Formula	Space group	Case	Functional	Remark	Result
Ta3Ru4Cu	Pmmm	-	TASK	-	density of states within about 0.2 eV of the Fermi energy 0.276 states/eV per atom
Sc2PAs	R-3m	-	OFR2	-	density of states within about 0.2 eV of the Fermi energy 0.123 states/eV per atom
BaLaC	P4/nmm	-	r2SCAN	-	density of states within about 0.2 eV of the Fermi energy 0.812 states/eV per atom
tantalum diselenide (TaSe2)	Fmm2	-	rVV10	-	density of states within about 0.2 eV of the Fermi energy 0.851 states/eV per atom; mean Fermi velocity ⟨vF⟩ 2.502 10⁵ m/s
Nb6AgPd3	Amm2	-	r2SCAN+SOC	-	density of states within about 0.2 eV of the Fermi energy 0.725 states/eV per atom
VCu3	P63/mmc	-	BLYP+SOC	not the ground state	density of states within about 0.2 eV of the Fermi energy 0.912 states/eV per atom; highest spin moment of any atom 1.453 μ_B; magnitude of the largest atomic orbital magnetic moment 0.007 μ_B
Y2FeC	Immm	-	PBEsol	-	density of states within about 0.2 eV of the Fermi energy 0.806 states/eV per atom; mean Fermi velocity ⟨vF⟩ 2.938 10⁵ m/s; spin polarization ratio near the Fermi energy 6.51 %; highest spin moment of any atom 0.862 μ_B
W4Ir3RhCo2	C2	-	LDA	doubtful	density of states within about 0.2 eV of the Fermi energy 0.904 states/eV per atom
cadmium oxide (CdO)	Fm-3m	+2% biaxial strain parallel to (110), zero out-of-plane strain	r2SCAN	-	density of states within about 0.2 eV of the Fermi energy 0.060 states/eV per atom; ΔE vs. the undeformed cell 10.27 meV atom⁻¹; mean in-plane normal stress in the tension-positive convention 6.021 GPa
Fe2CoCuB4	Imm2	-	LDA	-	density of states within about 0.2 eV of the Fermi energy 0.514 states/eV per atom; spin polarization ratio near the Fermi energy -42.38 %; highest spin moment of any atom 0.961 μ_B
Mo3GeSi5	I4mm	+1% biaxial strain in the (110) plane	PBEsol	-	density of states within about 0.2 eV of the Fermi energy 0.102 states/eV per atom; ΔE vs. the undeformed cell 4.335 meV atom⁻¹; mean in-plane normal stress in the tension-positive convention 5.079 GPa
CdHg3S3Se	R3m	-	TASK	-	density of states within about 0.2 eV of the Fermi energy 0.396 states/eV per atom
BaSrPbRuO6	F-43m	-	PBEsol	not the ground state	density of states within about 0.2 eV of the Fermi energy 0.225 states/eV per atom; spin polarization ratio near the Fermi energy -47.16 %; highest spin moment of any atom 2.002 μ_B
NiCu2	C2/m	at 16 GPa	WC	-	density of states within about 0.2 eV of the Fermi energy 0.650 states/eV per atom
Sn3Se3S2Te	Cm	on the lattice of W3Se3S2Te	rev-vdW-DF2	-	density of states within about 0.2 eV of the Fermi energy 0.359 states/eV per atom
BaRuO3	P63mc	+3% biaxial strain in the (10-10) plane	PBEsol	-	density of states within about 0.2 eV of the Fermi energy 0.636 states/eV per atom; ΔE vs. the undeformed cell 13.60 meV atom⁻¹; mean in-plane normal stress in the tension-positive convention 5.200 GPa